Computed values

five-coordinate site of ScF$_{3}$(100), top Sc atom (originally bonded to 5 F) carrying 3 HCOO (the surface has 3 F fewer), surface unit cell of 1.62 nm² by r2SCAN+rVV10 (remark: a state may be metastable) -> atomic charge of Sc from Bader analysis 2.25 e, combined Bader charge of the ligands -2.15 e, Δz(Sc), outward positive 0.12 Å, shortest scandium–surface bond length 1.98 Å, number of remaining Sc–surface bonds 3